First-principles data

Within PBEsol ΔSCF on r2SCAN geometries, a complex of a substitutional selenium atom and a substitutional tellurium atom in Si-I (charge 0, atom: Se with 3 Si at 2.43 Å, part of the defect) (remark: such values missed their lab check, which had only other elements; one k-point can split like atoms by about 0.3 eV; less sure, as charge may have moved towards the hole) is found to have a Se 3d binding energy minus that of selenium substituting for silicon in charge state 0 of -0.78 eV.
Within r2SCAN ΔSCF, a complex of selenium replacing sulfur and hydrogen at an interstitial site in 2H-MoS$_{2}$ (2H polytype, at the measured lattice, charge -1, atom: Se with 3 Mo at 2.52 to 2.53 Å and 7 S at 3.18 to 3.24 Å, part of the defect) (remark: such values missed their lab check, which had only other elements) is found to have a Se 3d binding energy minus that of selenium substituting for sulfur in charge state 0 of -0.16 eV, an initial-state Se 3d binding-energy shift with respect to the Se_S defect with charge 0 of -0.13 eV and a final-state component of the Se 3d CLS (vs. Se_S with q = 0) of -0.03 eV.
A Se atom (bonded to 3 W at 2.51 to 2.52 Å; 3.1 Å from the defect's centre; 1.6 Å into the monolayer WSe2 from the interface) at an O dangling bond (backed by two Hf) with F in place of the O (charge 0; 1.4 Å into the amorphous HfO2 from the interface) in a stack of a-HfO$_{2}$ on monolayer WSe$_{2}$ was studied in HSE06 ΔSCF on HSE06+D3(BJ) geometries (remark: atoms' shifts narrowly missed their lab check; one small model of the interface), where its selenium 3d binding-energy shift relative to the mean line inside defect-free monolayer WSe$_{2}$ equals -0.06 eV.